Computed values

According to r2SCAN ΔSCF on r2SCAN+rVV10 geometries, a surface Hf atom (bonded to 3 O and 4 F, and to F of the adsorbate; 2.1 Å below the adsorbate-free surface's top heavy atom) beside intact adsorbed BF3 on fluorinated (-111) surface of monoclinic HfO2 with 18.3 F atoms per nm² (adsorbate coverage of 0.76 per nm²) (remark: its lab check passed, but had no case like this; the surface is metastable, as it has a lower form; its calibration, in a metal, may not carry over; a bond of the surface opens; less sure for a transition metal in a compound) has a Hf 4f7/2 BE (vs. E_vac of the adsorbate-free surface, one-point calibration to experiment) of 24.91 eV.